Simulation summary

We ran PET-MAD-S 1.6 (machine-learned potential) on the (0001) surface of WPb2 (P6222) (10.2 Å film) and found that its surface energy σ is 0.48 J/m^2.
When InAlO3 (R32) is calculated with GGA-PBEsol, the lattice constant a is 5.192 angstrom and the c is 13.61 angstrom.